## low-density amorphous InGaZnO<sub>4</sub> (4.75 g/cm³), O atom (neighbours Ga at 1.91 Å (which has 4 O), In at 2.05 Å (5 O), In at 2.25 Å (5 O), In at 2.65 Å (6 O)), quenched structure 2, no defects, broadening of 1 eV, energy axis shifted so the ZnO peak matches experiment
LAK with a full core hole on r2SCAN geometries results
remark: not checked against measurements; a learned potential made the glass
oxygen K-edge photoabsorption cross section at peak 1 of 2: 0.88 Mb
oxygen K-edge photoabsorption cross section at peak 2 of 2: 0.76 Mb